Computed values

Formula, Case, Functional, Remark, Br 3d5/2 core-level shift with respect to Br bound to another Br in gaseous Br2 [eV]
bare monoclinic ZrO2(-111), "Br atom (bonded to O and Zr of the surface) of reacted Br2 (split into Br (on Zr) and Br (on O and Zr)), coverage 0.75 per nm²", HSE06 ΔSCF on r2SCAN+rVV10 geometries, "not checked against measurements; other products may be lower; less sure, as electrons probably drifted into a level that the hole pulls down", -1.44